DFT results

- Hf1 P2 Rh2 in P-3m1, No. 164: PET-OMat-S (machine-learned potential) cell volume per atom 16 Å3/atom
- Nb3 Ta3 Te2 in R-3, No. 148, superlattice period 2 + 2: r2SCAN meta-GGA cell volume per atom 18 Å3/atom